Calculated properties

Bi4TeS5 [C2/m] was studied in hybrid DFT (HSE06), where its calculated direct gap Eg^dir equals 1.03 eV, its calculated band gap with SOC equals 0.31 eV and its calculated minimum vertical band gap in the presence of SOC equals 0.31 eV.